Calculated properties

SiAsS in P-1, #2, freestanding sheet, number of layers: 1
functional: HSE06+D3
electron affinity: 3.55 eV